crystal  case  theory  remark  result
gas-phase dissociation iPrCpH → C7H9 (SMILES C[CH]C1=CC=CC1) + CH3  parent molecule: 1-isopropylcyclopentadiene  CCSD(T)//ωB97X-D3(BJ)  not checked against measurements  bond dissociation energy at 0 K 2.93 eV
dissociation of adsorbed SiBrN(CH₃)₂ into adsorbed N(CH₃)₂ and SiBr on the Si-terminated Mo₃Si(110) surface  -  RPBE//rev-vdW-DF2  -  transition-state energy relative to the adsorbed reactant 0.67 eV
gas-phase adduct of Co(CO)₂(NO) with CH₃OH preceding oxidative addition to form CoH(CH₃O)(CO)₂(NO)  spin multiplicity 1  ωB97X-D3(BJ)  spin-contaminated  d(O–H) for the bond broken by the reaction 0.96 Å; MBO of the O–H bond that breaks in the reaction 0.96; cobalt–oxygen distance for the bond that the reaction forms 2.17 Å; Co–O Mayer BO (bond made in the reaction) 0.23; cobalt–hydrogen distance for the bond that the reaction forms 2.61 Å; Co–H Mayer BO (bond made in the reaction) 0.00
gas-phase ion-pair formation e⁻ + GeH2(NMe3) → GeH(NMe3)⁺ + H⁻ + e⁻  -  CCSD(T)//ωB97X-D3(BJ)  not checked against measurements  0 K thermochemical threshold energy 8.29 eV
a single Cu adatom at a B step (with a triangular microfacet), with Ni in every second site of its edge, of Cu(111)  -  transition-state theory on PBEsol with r2SCAN+rVV10's prefactor  the same calculation in r2SCAN+rVV10 missed its lab check on barriers; the added element's arrangement is assumed; the prefactor is assumed, and may be tenfold off  push-out rate per path for descending the step at 25 °C 1.1e+07 s⁻¹; push-out rate per path for descending the step at 100 °C 1.2e+08 s⁻¹; push-out rate per path for descending the step at 250 °C 2e+09 s⁻¹; push-out rate per path for descending the step at 400 °C 9.1e+09 s⁻¹
aqueous cleavage of the Si-H bond of SiH(SiH3)2-H (a cluster model of silicon) by acid hydrolysis with H3O⁺  extra explicit H2O: 3, etchant: 1 mol/L, pathway: direct, no adduct  DLPNO-CCSD(T)/CBS//B3LYP-D4 plus ωB97M-V/SMD solvation  this method missed its lab check; probably too high, as the hydronium must stay beside the bond  Gibbs energy of activation at 25 °C taken as the largest increase from the reactants or any preceding minimum 150.4 kJ mol⁻¹; log₁₀(k_TST/s⁻¹) per bond (25 °C, [etchant] = 1 M) -13.6
clean C54-TiSi₂(001) slab  Cl atom (bonded to Ta) of intact adsorbed TaCl5, adsorbate coverage of 0.64 per nm²  r2SCAN+rVV10  the thin slab distorts; the surface is metastable, as it has a lower form; at best metastable, as a reacted form is lower  bonded Cl–Ta distance 2.40 Å; height relative to the topmost heavy atom of the surface before adsorption 4.5 Å
AlN (amorphous)  reaction Al-N + HF → Al-F + H-N of one molecule with one Al-N bond, one site picked for a low TS, d(Al–N) = 2.09 Å, CN(attacked Al) = 4 N, CN(leaving N) = 4 Al, ∠Al–N–Al = 107°, 107°, 130° to the bond  PBE0-D3(BJ) on r2SCAN+rVV10 geometries  the same calculation in r2SCAN+rVV10 missed its lab check on reaction energies; a learned potential made the glass; other bonds change too; the search is unsure in glasses with a metal; the molecule falls apart with no barrier  reaction energy relative to the gas-phase molecule and the pristine glass (negative = exothermic) -2.18 eV